{"compound": "rutile MgF2", "system": "W_i", "method": "DFT (r2SCAN)", "tungsten Bader net charge at a total defect charge of -2 [e]": -1.20}
{"compound": "InAl3P4", "space_group": "P-43m, #215", "system": "W_Al, ordered alloy", "method": "DFT (r2SCAN)", "remark": "this charge state isn't settled", "tungsten Bader net charge at a total defect charge of 0 [e]": 1.05, "tungsten Bader net charge at a total defect charge of -1 [e]": 0.88}